DFT results

Within r²SCAN, the (110) Co₄YSm surface (F4̄3m) (slab: large) is found to have an adsorption energy E_ads of F at the r2SCAN level of -3.014 eV.

Within r²SCAN, the (101̄1) AlB2-type HfB₂ surface (P6/mmm) is found to have an adsorption energy E_ads of F at the r2SCAN level of -1.609 eV.

Within r²SCAN, the (116) Ir₂Nb surface (I4₁/amd) is found to have an adsorption energy E_ads of F at the r2SCAN level of -1.585 eV.

The (100) surface of Hf2Ti3Si4 (P21/c) was studied in r²SCAN, where its adsorption energy E_ads of F at the r2SCAN level equals -2.226 eV.

The (100) surface of Hf4N (Pm-3m) was studied in r²SCAN, where its adsorption energy E_ads of F at the r2SCAN level equals -2.719 eV.

TiPt₂Si (P6₃/mmc) (slab: large) was studied in r²SCAN (remark: −2.06 eV and −2.00 eV on other faces), where its adsorption energy E_ads of F at the r2SCAN level equals -2.784 eV.

the (311) Cu₃ZrSi₂ surface (C2/m) was studied in r²SCAN, where its adsorption energy E_ads of F at the r2SCAN level equals -1.477 eV.

the (101̄10) Zr₅BN₄ surface (R3̄m) (slab: large) was studied in r²SCAN, where its adsorption energy E_ads of F at the r2SCAN level equals -2.439 eV.